Simulation summary

Crystal & Space group & Theory & Result & experiment \\
\hline
Sb7Te & P3m1 & r²SCAN+rVV10 & modulus of rigidity 15 GPa; elastic modulus (E) 36 GPa & - \\
PX-phase lead titanate & - & HSE06 & theoretical minimum direct band gap 3.61 eV; mass per unit volume 6.80 g/cm^3; formation energy with respect to competing phases -18 meV/atom & PbTiO3 (macedonite, tetragonal perovskite, P4mm): density = 7.82 g/cm³ \\